First-principles data

[r²SCAN+rVV10] glassy SiO2 of low density, one CH4 molecule, lowest-energy site in one cell, centered 3.45 Å from the nearest atom of the pristine glass, shortest contact H–O 2.72 Å (remark: not checked against measurements; the glass is a bond-switching model): solution energy (from the free gas, negative if bound) = -0.29 eV, zero-point correction to the solution energy = 0.03 eV